First-principles data

Task: estimate the DD-RSH-CAM result for an interstitial Mn atom (Mn(i)) in α-gallium(III) oxide (#167).
Answer: distance from the Mn atom to its nearest neighbour, O (charge +7) 1.87 Å, distance from the Mn atom to its nearest neighbour, O (charge +4) 1.86 Å, distance from the Mn atom to its nearest neighbour, O (charge +3) 1.87 Å, distance from the Mn atom to its nearest neighbour, O (charge +2) 2.07 Å and distance from the Mn atom to its nearest neighbour, O (charge +1) 2.06 Å